Computed values

At the r2SCAN+rVV10, against HSE06's band edges level, interstitial H in MgBe2Te2Se (P3m1) shows a donor energy level below the bottom of the conduction band of 2.28 eV, an acceptor CTL w.r.t. VBM of 0.48 eV, a depth of the deepest CTL from the closest band edge of 0.48 eV and a H⁺ interstitial formation energy at the valence band edge of 1.45 eV.

According to r2SCAN+rVV10, against HSE06's band edges, a hydrogen interstitial in LiIn2AlSb2Te2 (P-421m) has a donor energy level below the bottom of the conduction band of 0.55 eV, an acceptor CTL w.r.t. VBM of 0.72 eV, a depth of the deepest CTL from the closest band edge of 0.55 eV and a H⁺ interstitial formation energy at the valence band edge of 1.08 eV.

According to r2SCAN, against HSE06's band edges, a hydrogen interstitial in Ca3SiO (R-3m) has a donor energy level below the bottom of the conduction band of 0.73 eV, an acceptor CTL w.r.t. VBM of 0.48 eV, a depth of the deepest CTL from the closest band edge of 0.48 eV and a H⁺ interstitial formation energy at the valence band edge of 0.53 eV.

At the r2SCAN, against HSE06's band edges level, N on O's site in ZrSi2O6 (C2/c) shows a donor energy level below the bottom of the conduction band of 5.67 eV, a depth of the deepest CTL from the closest band edge of 2.66 eV, an acceptor CTL w.r.t. VBM of 2.66 eV, a classical carrier capture barrier ΔE_b of 1.67 eV and an E_peak of the acceptor emission of 2.88 eV.